MgGe2Bi2 (R-3m, No. 166) was studied in r2SCAN+rVV10, where its atomic volume equals 26.3 Å³/atom.
the InSn2Bi (001) surface (Pmmn, No. 59) was studied in r2SCAN+rVV10, where its surface energy σ equals 0.52 J m⁻².
In4B (R-3, No. 148) was studied in r2SCAN meta-GGA, where its magnetic moment equals 0.00 μB per atom.
Within HSEsol, BaCd2P2 (P-3m1) is found to have an atomic volume of 24.8 Å³/atom.